ordered TaSe0.75S1.25 [Cm], Cm order with 50% unlike pairs; TM; mean density of states in a window of roughly ±0.4 eV centred on E_F: 0.457 states/eV per atom
Ti3SnSe3Te5 [P3m1]; rev-vdW-DF2; mean density of states in a window of roughly ±0.4 eV centred on E_F: 0.656 states/eV per atom
NbMo3S7Se [P3m1]; AM05; mean density of states in a window of roughly ±0.4 eV centred on E_F: 0.206 states/eV per atom
Nb2Ni [Cmmm], Cmmm order; DFT-r2SCAN; mean density of states in a window of roughly ±0.4 eV centred on E_F: 1.044 states/eV per atom; total-energy difference E − E(ordered Fmmm): 94.38 meV per atom
Zr2FeSi3 [P6_3/mmc]; optB86b-vdW; mean density of states in a window of roughly ±0.4 eV centred on E_F: 0.666 states/eV per atom
Hf7AlC2N2 [Pmm2]; SCAN; mean density of states in a window of roughly ±0.4 eV centred on E_F: 0.462 states/eV per atom
Al7P2As3Bi2 [R3m], +1.6% biaxial strain in the (0001) plane; SG4; mean density of states in a window of roughly ±0.4 eV centred on E_F: 0.091 states/eV per atom; energy relative to the unstrained structure: 4.708 meV per atom; average in-plane stress (tensile positive): 1.970 GPa
Co9AgCu2 [P-1], -1.5% biaxial strain in the (001) plane, other dimensions held; DFT-HSE06; mean density of states in a window of roughly ±0.4 eV centred on E_F: 0.294 states/eV per atom; near-E_F spin polarization: -28.44 %; largest local spin magnetic moment μ_spin: 2.196 μB; energy relative to the unstrained structure: 5.299 meV per atom; average in-plane stress (tensile positive): -4.663 GPa